Calculated properties

formula & space group & system & functional & remark & result \\
\hline
a-InGaZnO₄ (cooling rate 3 K/ps) & - & O atom (bonded to 1 In, 1 Ga and 1 Zn; 2.75 Å from the defect) at interstitial H (charge -1; as H on metal; nearest metals Zn at 1.7 Å, In at 1.8 Å, In at 2.8 Å, Ga at 3.3 Å and Zn at 3.5 Å) & r2SCAN meta-GGA & such values missed their lab check; a learned potential made the glass; usually not the lowest form at this charge & ¹⁷O NMR quadrupolar coupling parameter C_Q 5.33 MHz; electric-field-gradient (EFG) asymmetry η 0.38 \\
gaseous InF2(C2H4) & - & name: (ethylene)difluoroindium & ωB97M-V//ωB97X-D3(BJ) & not checked against measurements & AIE 7.71 eV \\
oxygen interstitial defect in amorphous In-Ga-Zn oxide of metal composition In:Ga:Zn = 1:4:1 & - & site geometry at q = 0: peroxide, O(1)–Ga 1.92, 1.95 Å, O(2)–Ga 2.03 Å, O(2)–Zn 2.06 Å & DD-PBE0 & a learned potential made the glass; not checked against measurements, and a related check on crystals missed; one site in one model & transition level (0/−2) below Ec 1.45 eV; transition level (0/−2) above Ev 2.71 eV \\
F adatom on Rh(111) already carrying 11.9 O atoms/nm² & - & periodic surface cell of 1.01 square nanometres & optB88-vdW//rev-vdW-DF2 & the same calculation in rev-vdW-DF2 missed its lab check on clean surfaces & Ead (negative = bound) -3.23 eV; ΔE_ads relative to the clean surface (positive = weaker adsorption) 0.51 eV \\
tetragonal (P42/nmc) ZrO2 with Ge on 18.8% of the cation sites & - & stress-free, one quasi-random Zr26Ge6O64 cell & r2SCAN+rVV10 & - & mean Ge charge state from Bader partitioning, positive for electron loss 2.50 e; mean Zr charge state from Bader partitioning, positive for electron loss 2.69 e; mean O charge state from Bader partitioning, positive for electron loss -1.33 e \\
Sn(NMe2)4 adsorbed on 4H-SiC(0001), with one OH on each top Si atom & - & molecular adsorption, coverage 1.02 nm⁻² & rev-vdW-DF2//r2SCAN+rVV10 & not checked against measurements; an idealized termination & energy of adsorption, negative when adsorption is favorable -0.76 eV \\
gas-phase dissociative ionization e⁻ + SiMe2(NHtBu) → SiMe2 + NHtBu⁺ (rearranged) + 2 e⁻ & - & - & B2GP-PLYP-D3(BJ)//ωB97X-D3(BJ) & not checked against measurements & thermochemical threshold at 0 K 8.15 eV \\
PbO(g) + e⁻ → Pb⁻(g) + O(g) & - & - & CCSD(T)//ωB97X-D3(BJ) & not checked against measurements; some of this molecule's thresholds have a large triples correction & thermochemical threshold at 0 K 3.66 eV \\
gaseous MoCl(OH)4 & - & - & PBE0-D3(BJ) & - & interatomic distance between the central molybdenum atom and the chlorine atom of the ligand 2.413 Å; shortest Mo-O distance, centre to ligand 1.852 Å; largest Mo-O separation between central Mo and a ligand O 1.870 Å; q_IAO of the central Mo 1.77 e; atoms-in-molecules (AIM) charge of the central Mo atom 2.58 e \\
Al₀.₇₅Sc₀.₂₅N (wurtzite), La content 16.7% of cation sites & - & (0001) film, εxx = εyy = -3%, single SQS cell (Al₂₈Sc₁₂La₈N₄₈) & r2SCAN meta-GGA & the same calculation in r2SCAN+rVV10 missed its lab check & in-plane optical dielectric constant (perpendicular to c) 5.69; high-frequency relative permittivity ε∞ along c 5.82 \\
amorphous In-Ga-O with In:Ga = 2:1 & - & O atom (bonded to 4 In at 2.16 to 2.27 Å), no defects, quench #1 & LAK on r2SCAN geometries & such values missed their lab check; a learned potential made the glass & ¹⁷O NMR quadrupolar coupling parameter C_Q 2.99 MHz \\
H₃PO₄-mediated Ga–P bond scission in the GaP model cluster Ga(OH)₂(H₂O)-PH₂ in water & - & extra explicit waters: 3, etchant: 1 M, path: new group binds to the metal first & r2SCAN-D4/SMD//B3LYP-D4 & this method missed its lab check; includes the metal's uptake of water; the metal may hold too few waters & Gibbs energy change ΔG for forming the prereaction complex from the separated reactants at 25 °C -30.5 kJ mol⁻¹; activation free energy from the separated reactants to the first transition state (Ga–O bond formation) at 25 °C -4.4 kJ mol⁻¹; ΔG(INT1) at 25 °C relative to separated reactants (scissile bond intact, incoming non-water ligand coordinated to the metal) -49.4 kJ mol⁻¹; G_rel of the 2nd TS (2 H transfers, T = 25 °C, zero at isolated reactants) 6.5 kJ mol⁻¹; free energy of intermediate 2, with the bond unbroken and a new non-aqua ligand on the metal centre, relative to the isolated reactants at 25 °C -28.6 kJ mol⁻¹; Gibbs free energy change from the separated reactants to the product complex at 25 °C -44.3 kJ mol⁻¹ \\
bare RuAl(110) & - & surface Ru atom (bonded to 6 Al and 4 Ru, and to C and Si of the adsorbate; 0.2 Å above the adsorbate-free surface's top heavy atom) beside reacted SiHMe3 (split into C2H6Si (on Ru), H (on Ru) and CH3 (on Ru)), coverage 1.00 per nm² & RPBE ΔSCF on r2SCAN+rVV10 geometries & its lab check passed, but had no case like this; other products may be lower & Ru 3d5/2 binding energy shift relative to the substrate peak 0.39 eV \\
N₂O on the bare CoSi₂(111) surface, terminated by a complete Si-Co-Si trilayer & - & coverage 0.91 per nm², reacted: split into N2 (on Co) and O (on Si), 1 N-O bond opened & rev-vdW-DF2 & not checked against measurements; other products may be lower & reactive adsorption energy E_ads vs. gas-phase adsorbate (more negative = stronger binding) -3.18 eV \\
the reaction CpH* → (Cp)* + H* on Al/Sc-terminated Al3Sc(111) & - & - & harmonic transition-state theory on rev-vdW-DF2 & this method missed its lab check on barriers & log10 kf(200 °C) in s⁻¹ 11.1; log10 kf(300 °C) in s⁻¹ 11.5; log10 kf(400 °C) in s⁻¹ 11.7; log₁₀(k_−1/s⁻¹), reverse step, per site with θ = 1 for each reacting adsorbate, T = 300 °C 2.4; common logarithm of the reaction probability per molecule striking the surface from the gas at 300 °C 0.0 \\
amorphous In-Zn-O with In:Zn = 1:3 & - & Zn atom (with a share of the trapped electrons; neighbours O at 1.98, 2.06 and 2.07 Å; nearest metal Zn at 2.61 Å; 1.7 Å from the defect) at an O vacancy (charge 0; the missing O was bonded to 1 In and 3 Zn; nearest metals Zn at 1.7 Å, Zn at 1.8 Å, In at 2.0 Å, Zn at 2.4 Å and In at 3.3 Å) & r2SCAN meta-GGA & such values missed their lab check; a learned potential made the glass & electric quadrupole interaction constant C_Q(⁶⁷Zn) 10.6 MHz; electric-field-gradient (EFG) asymmetry η 0.59 \\
monoclinic (P21/c) Hf0.5Zr0.5O2 with Al on 18.8% of the cation sites and compensating vacancies on 4.69% of the O sites & - & stress-free, one quasi-random Hf13Zr13Al6O61 cell & HSE06 hybrid DFT & - & orientationally averaged static dielectric constant, clamped cell 18.0; minimum principal value of the static relative permittivity tensor at fixed strain 15.7; intermediate principal static κ at fixed strain 18.5; highest principal component of the static clamped-strain permittivity 19.8 \\
amorphous SiO2 with 4.1 OH per nm² & - & reaction O-H* + HfCp(NMe2)3 → O-Hf(C5H5)(NMe2)2* + HNMe2 (HfCp(NMe2)3 = (cyclopentadienyl)tris(dimethylamido)hafnium) at a full inhibitor layer of butanoic acid (bound by nPrCOOH + OH* → C4H7O2* + H2O; 3.4 per nm²), less one molecule per cell,, 1.45 nm² cell & ωB97M-V//r2SCAN+rVV10 & not checked against measurements; from a constrained structure, not a true saddle; one patch of a glass that a learned potential made; the slab has a lower form & ETS − E(separated reactants) -1.49 eV; transition-state energy difference between the inhibited and uninhibited surfaces (inhibited − uninhibited, each at its best site) 0.22 eV \\
Yb in place of Li at the 180° domain wall on (11-20) in R3c LiNbO3 & - & the Y wall, charge +2, defect at (0.25, 0.25, 0.25) of the non-polar parent's rhombohedral cell, one defect per 82 Å² of wall & r2SCAN on r2SCAN+rVV10 geometries & not checked against measurements; uncorrected for its images' field, which can attract the wall & defect binding energy at the domain wall, where positive values favor binding 0.024 eV; absolute energy difference between the two domains 0.001 eV \\
pyrite copper ditelluride & - & r2SCAN-relaxed structure & LAK + Boltzmann transport with a constant mean free path & not checked against measurements & transverse Lorentz-force magnetoresistance Δρ/ρ (mean over three axes, B × MFP = 100 T nm) 1.6 %; transverse Lorentz-force magnetoresistance Δρ/ρ (mean over three axes, B × MFP = 1000 T nm) 47 %; relative resistivity change from orbital motion in a longitudinal magnetic field, averaged over three axes at Bℓ = 100 T nm 0.88 %; relative resistivity change from orbital motion in a longitudinal magnetic field, averaged over three axes at Bℓ = 1000 T nm 11 % \\
clean (100) surface of silicon with p(2×2) ordering of buckled dimers & - & C atom (in C2F3O2; bonded to 3 F and C) of reacted CF3COOH (split into C2F3O2 (on Si) and H (on Si)), surface coverage 0.85 nm⁻² & r2SCAN ΔSCF on r2SCAN+rVV10 geometries & other products may be lower; less sure, as electrons probably drifted into a level that the hole pulls down & C 1s binding energy (referenced to the vacuum level of the adsorbate-free surface, calibrated to one measured line) 296.56 eV \\
zinc-blende BP & F-43m & O on P's site, in the growth that favours it most, with chemical potentials relative to the elements of -4.06 eV for O and -0.7 eV for P & r2SCAN with HSE06 band edges & not checked against measurements & energy of formation for net charge +1 with the electron chemical potential at the VBM 3.79 eV; energy of formation for net charge 0 with the electron chemical potential at the VBM 4.54 eV; formation energy with the Fermi level at midgap 4.54 eV \\
AlMe2Cl adsorbed on β-Si3N4(0001) with 6.0 Cl and 6.0 NH per nm² & - & coverage 0.67 per nm², intact & rev-vdW-DF2//r2SCAN+rVV10 & not checked against measurements; at best metastable, as a reacted form is lower in r2SCAN+rVV10 & adsorption energy referenced to ½ [Me2AlCl]2 0.26 eV \\
single Cu atom adsorbed on a pseudomorphic Pd bilayer on W(110) & - & - & r2SCAN+rVV10 & this method missed its lab check on metal adatoms; the added element's arrangement is assumed & energy change on adsorbing an isolated atom on the surface (negative if bound) -3.600 eV \\
gas-phase dissociative electron attachment e⁻ + SiH3(NEt2) → SiH2(NEt2) + H⁻ & - & - & B2GP-PLYP-D3(BJ)//ωB97X-D3(BJ) & not checked against measurements & thermochemical threshold at 0 K 3.17 eV \\
wurtzite GaP, 180° domain wall, (213̄0) wall plane & - & IDB* wall with one kink per 2.5 unit cells, moving by kink propagation & r2SCAN+rVV10 & not checked against measurements & domain wall energy per unit area 306.8 mJ/m²; domain-wall motion barrier per unit wall area 196.0 mJ/m²; activationless field for motion of the whole domain wall at 0 K 32 MV/cm; change in polarization across the domain wall 189.3 μC/cm² \\
the gas-phase reaction MoCp(allyl)(CO)2 → Mo(allyl)(CO)2 + Cp & - & - & PBE0-D3(BJ) & - & minimum Mo-C distance to the leaving ligand in the reactant 2.303 Å; upper end of the range of Mo–C distances to the leaving ligand in the optimized reactant structure 2.394 Å; total Mayer-Wiberg bond order to the leaving ligand 1.21; Bader charge of the leaving ligand in the reactant -0.35 e; vertical electronic dissociation energy (unrelaxed fragments) 553 kJ mol⁻¹ \\
unmodified HfO₂(001) in the monoclinic phase & - & ordered monolayer of the thiol C2H6S (R-SH → RS* + H*, R = ethyl, H* on a surface anion), coverage 2.53 molecules nm⁻², 2 per surface cell & rev-vdW-DF2 & - & average number of bonds to the surface 2 per molecule; mean bond length between adsorbate S and surface Hf 2.71 Å \\
clean Co(0001) surface & - & tricarbonyl(trimethylenemethane)ruthenium adsorbed on a full inhibitor layer of bis(dimethylamino)dimethylsilane (bound by SiMe2(NMe2)2 → SiC6H17N2* + ½ H2; 0.7 per nm²), surface cell area 1.47 nm², p = 10 Pa & transition-state theory on rev-vdW-DF2//r2SCAN+rVV10 & not checked against measurements; with estimated vibrations & log10(θ) at adsorption-desorption equilibrium for the intact molecule, 250 °C, reactions ignored 0.0 \\
amorphous oxide with a metal composition of In:Ga:Zn = 1:3:2 & - & O atom (bonded to 2 In, 1 Ga and 1 Zn; 2.69 Å from the defect) at interstitial H (charge -1; as a hydroxyl; nearest metals Zn at 2.4 Å, In at 2.7 Å, Ga at 2.7 Å, Zn at 2.7 Å and In at 2.8 Å) & r2SCAN meta-GGA & not checked against measurements; a learned potential made the glass; metals trap two of the electrons, and in HSE06 such forms are almost never as stable as charge +1; includes a lasting rearrangement of the glass; without the cell's charged background, about 0.2 eV higher per unit of positive charge; with the core hole its sign may differ & O 1s binding energy shift without final-state effects, relative to the O average in the defect-free film -0.11 eV; initial-state chemical shift of the O 1s XPS binding energy from the same atom's defect-free value 0.10 eV \\
In₀.₅Ga₀.₅P(001) 2×2 surface under H coverage & - & reaction Mg(C5H5)2(g) + H* → MgC5H5* + C5H6(g) (exchange with a surface group; the molecule's C atom bonds to the surface group's H atom, and the rest of the molecule stays on the surface) at a surface P atom, 1.28 nm² periodic cell with one H atom on every dimer & r2SCAN+rVV10 & not checked against measurements; one random arrangement of the alloy & energy barrier measured from the adsorbed state 0.72 eV; saddle-point energy relative to the separated reactants -0.17 eV; reverse barrier height with respect to the products in their adsorbed state 0.10 eV; ΔE‡_overall, largest rise from any state to a subsequent one, desorption step included 1.02 eV \\
dissociative electron capture by Co(OAc) in the gas phase to form Co⁻ and OAc & - & - & PBE0-D3(BJ)//ωB97X-D3(BJ) & not checked against measurements & thermochemical threshold at 0 K 2.74 eV \\